Calculated properties

Compound	System	Functional	Remark	Relative site energy versus the average O site (q = +1) [eV]
hydrogen interstitial in low-density a-InGaZnO4 with a density of 4.75 g cm⁻³	O-Ga1Zn3 sites, averaged	r2SCAN	a learned potential made the glass; not checked against measurements	0.01